{"compound": "rhombohedral Na2Zn9Al8", "space_group": "R-3m", "method": "DFT-r2SCAN", "density [g/cc]": 4.50, "cohesive energy (E_coh) [eV/atom]": 2.34, "electronic DOS g(EF) [per eV per atom]": 0.283}